First-principles data

formula & space group & system & functional & result \\
\hline
MoW$_3$Te$_2$Se$_6$ & P$\bar{6}$m2 & - & r²SCAN+rVV10 & W 5d orbital occupancy per atom 5.1; centre of gravity of the occupied W 5d states with respect to the top of the valence band -3.09 eV; Mo 4d orbital occupancy per atom 5.2; centre of gravity of the occupied Mo 4d states with respect to the top of the valence band -3.32 eV; Te 5s orbital occupancy per atom 1.8; centre of gravity of the occupied Te 5s states with respect to the top of the valence band -11.36 eV \\
ErNb6Sn5 & R-3m & 119Sn Mössbauer spectrum & r2SCAN meta-GGA & average isomer shift relative to CaSnO$_3$ or SnO$_2$ 1.73 mm/s \\
Bi$_3$SnPd$_4$Ba$_2$ & P$\bar{4}$m2 & - & r²SCAN+rVV10 & worst-axis resistivity scaling figure of merit ρ$_0$ × λ 42.0 ×10⁻¹⁶ Ω m² \\
PdNi$_2$Nb$_8$Sb$_4$ & I$\bar{4}$2m & 121Sb Mössbauer spectroscopy & r2SCAN meta-GGA & Sb Mössbauer isomer shift with respect to InSb 2.27 mm/s; quadrupole coupling eQV_zz at the Sb site 1.70 mm/s; principal component of the electric field gradient at the antimony site -3.88 ×10²¹ V/m²; asymmetry parameter of the electric field gradient at Sb 0.36 \\
YRe2 & P63/mmc & - & r2SCAN meta-GGA & CIELAB lightness L* 82; a* value 1; CIE 1976 b* coordinate 5; chroma C* 5 \\
barberiite (NH$_4$BF$_4$) & - & - & HSE06 hybrid DFT & theoretical band gap 10.31 eV \\
Ru$_5$FeHf$_6$ & Immm & - & r2SCAN meta-GGA & principal component of the electric field gradient at the iron site -1.21 ×10²¹ V/m²; asymmetry parameter of the electric field gradient at Fe 0.18 \\
Ga$_5$Au$_2$Mg$_4$ & P2/m & - & r2SCAN meta-GGA & Fermi-level density of states 0.30 per eV per atom \\
Ba3Pa2O5N2 & I4/mmm & - & r²SCAN shifted to the HSE06 gap & static refractive index n(0) 2.15; electronic dielectric constant 4.61; refractive index n (λ = 589 nm) 2.22; long-wavelength refractive-index anisotropy 0.197; birefringence at 589 nm 0.221; Abbe number 21 \\
NiFeTi$_2$Sb$_2$ & R3m & - & HSE06 hybrid DFT & theoretical band gap 1.51 eV \\
Ti2SbSe6 & C2/m & - & r²SCAN+rVV10 & Fermi-level DOS projected onto Ti 3d orbitals (per eV per Ti atom) 0.40; Fermi-level DOS projected onto Sb 5s orbitals (per eV per Sb atom) 0.27; Fermi-level DOS projected onto Sb 5p orbitals (per eV per Sb atom) 0.023; Fermi-level DOS projected onto Se 4p orbitals (per eV per Se atom) 0.17 \\
LiK$_2$SbO$_4$ & I$\bar{4}$ & - & r2SCAN meta-GGA & first-neighbor distance r(Sb–O) 1.89 Å; first-neighbor distance r(Li–O) 1.99 Å; first-neighbor distance r(K–O) 2.64 Å \\
CrScCa$_2$O$_6$ & P2$_1$/c & - & r²SCAN+U & hole effective mass along [010] 2.7 m_0; hole effective mass at 20° from the normal to the ab plane 2.8 m_0; m$_h$* (20° from a) 4.7 m_0 \\
GaZnFe$_2$ & P4/mmm & - & r2SCAN meta-GGA & 400–700 nm absorption cross section per volume of a sphere in water in the small-particle limit 12 μm²/μm³; 700–1350 nm absorption cross section per volume of a sphere in water in the small-particle limit 5.9 μm²/μm³ \\
C$_{14}$H$_{14}$CdCl$_2$N$_2$O & P$\bar{1}$ & - & r²SCAN+rVV10 & first-neighbor distance r(H–C) 1.08 Å; first-neighbor distance r(N–C) 1.29 Å; first-neighbor distance r(C–O) 1.33 Å; d$_{NN}$(C–C) 1.38 Å; first-neighbor distance r(N–Cd) 2.24 Å; first-neighbor distance r(Cd–Cl) 2.39 Å \\
C$_9$H$_7$NO$_4$Zn & C2/c & - & r²SCAN+rVV10 & elastic modulus c$_{44}$ 11.0 GPa; elastic modulus c$_{55}$ 7.3 GPa; elastic modulus c$_{66}$ 32.9 GPa; elastic modulus c$_{15}$ 6.0 GPa; elastic modulus c$_{25}$ -6.2 GPa; elastic modulus c$_{35}$ -3.1 GPa \\
Sn$_2$CeLiBr$_8$ & P2/m & - & r²SCAN+U & ⟨V$_{Bader}$⟩(Li) 4.3 Å^3; ⟨V$_{Bader}$⟩(Ce) 21.5 Å^3; ⟨V$_{Bader}$⟩(Sn) 24.0 Å^3; ⟨V$_{Bader}$⟩(Br) 41.3 Å^3 \\
AlGa$_2$ScS$_6$ & C2/c & - & r2SCAN meta-GGA & r²SCAN bandgap excluding SOC 1.58 eV \\
Bi$_2$La$_5$Sb$_2$ & Cmce & - & r²SCAN+rVV10 & atomic volume 33.8 Å³/atom \\
Na$_3$B$_6$O$_{10}$Br & Pnma & - & r²SCAN shifted to the HSE06 gap & static refractive index n(0) 1.57; electronic dielectric constant 2.48; refractive index n (λ = 589 nm) 1.59; long-wavelength refractive-index anisotropy 0.037; birefringence at 589 nm 0.039; Abbe number 61 \\
Mn$_3$Mg$_2$La$_5$O$_{15}$ & P$\bar{1}$ & - & r²SCAN+U & separation of the two highest valence bands in the VBM spin channel 0.43 eV \\
Ga$_2$Ni$_8$Sb & C2/m & - & r2SCAN meta-GGA & 400–700 nm absorption cross section per volume of a sphere in water in the small-particle limit 23 μm²/μm³; 700–1350 nm absorption cross section per volume of a sphere in water in the small-particle limit 5.2 μm²/μm³ \\
CaTl$_3$Na$_3$Cl$_8$ & R$\bar{3}$m & - & r²SCAN+rVV10 & theoretical lowest direct bandgap 3.71 eV; theoretical band gap with SOC 3.09 eV \\
CeCs$_2$F$_6$ & P$\bar{3}$m1 & - & r²SCAN with spin–orbit coupling & valence-band spin splitting Δ$_v$ 0.00 meV; k-linear spin-splitting coefficient of the valence band 0.00 eV Å; conduction band spin-splitting energy 0.00 meV; conduction-band spin-splitting coefficient α 0.00 eV Å \\